## NaNpCl5 (space group C2/c)
r2SCAN+rVV10 results
hole mass (at 20° from the normal to the bc plane): 9.5 m_e
hole mass (along b): 13 m_e

## NaGaSn$_{2}$Br$_{6}$ (space group R3, no. 146)
r2SCAN+rVV10 results
hole mass (in the ab plane): 0.59 m_e
hole mass (along c): 1.7 m_e

## SrHg(SeO$_{3}$)$_{2}$ (space group R-3, no. 148)
DFT-r2SCAN results
hole mass (in the ab plane): 4.6 m_e
hole mass (along c): 1.1 m_e

## InIBr$_{4}$ (space group C2/c, no. 15)
r2SCAN+rVV10 results
hole mass (along a): 1.2 m_e
hole mass (normal to the ab plane): 14 m_e
hole mass (along b): 16 m_e

## Mg$_{3}$MoO$_{6}$ (space group R3, no. 146)
DFT-r2SCAN results
hole mass (in the ab plane): 2.7 m_e
hole mass (along c): 11 m_e

## C$_{7}$H$_{9}$N (space group Fdd2, no. 43)
r2SCAN+rVV10 results
hole mass (along c): 1.3 m_e

## double perovskite Ca$_{2}$LuTaO$_{6}$
DFT-r2SCAN results
hole mass (at 10° from the normal to the ab plane): 1.1 m_e
hole mass (along b): 4.0 m_e
hole mass (at 10° from a): 5.0 m_e

## C$_{16}$H$_{16}$N$_{2}$O$_{5}$S (space group P2$_{1}$, no. 4)
r2SCAN+rVV10 results
hole mass (along a): 2.5 m_e
hole mass (along b): 27 m_e

## Mg$_{2}$AsH (space group P2$_{1}$/m, no. 11)
DFT-r2SCAN results
hole mass (along b): 0.25 m_e
hole mass (along c): 0.85 m_e

## Gd$_{2}$GeB$_{2}$O$_{8}$ (space group Pbcn, no. 60)
DFT-r2SCAN results
hole mass (along b): 7.5 m_e
hole mass (along c): 8.9 m_e
hole mass (along a): 16 m_e

## Li$_{2}$InAlF$_{6}$ (space group Imm2, no. 44)
DFT-r2SCAN results
hole mass (along a): 1.4 m_e
hole mass (along b): 1.5 m_e
hole mass (along c): 16 m_e

## Rb$_{2}$Tl$_{2}$PdO$_{6}$ (space group C2/m, no. 12)
DFT-r2SCAN results
hole mass (along b): 1.7 m_e
hole mass (at 16° from a): 2.1 m_e
hole mass (at 16° from the normal to the ab plane): 5.6 m_e

## RbBe$_{2}$F$_{5}$ (space group C2, no. 5)
DFT-r2SCAN results
hole mass (at 22° from c): 5.9 m_e
hole mass (along b): 8.6 m_e
hole mass (at 12° from [101]): 34 m_e

## Tl$_{2}$ZnBr$_{3}$Cl (space group P2$_{1}$/m, no. 11)
r2SCAN+rVV10 results
hole mass (at 2° from [101]): 0.45 m_e
hole mass (along b): 3.2 m_e
hole mass (at 20° from a): 7.0 m_e

## SiPBr (space group Pmn21)
r2SCAN+rVV10 results
hole mass (along a): 0.76 m_e
hole mass (along c): 1.3 m_e
hole mass (along b): 3.5 m_e

## TlMnInBr$_{6}$ (space group P-31c, no. 163)
r2SCAN+U+rVV10 results
hole mass (in the ab plane): 1.7 m_e
hole mass (along c): 0.94 m_e